Computed values

Task: estimate the AM05 result for CdMgS2 (Pmc2_1, No. 26).
Answer: formation energy -0.99 eV per atom

Q: What does PBEsol+SOC give for Ni3V2 (Cmcm, No. 63)?
A: The calculated band gap is 0.00 eV.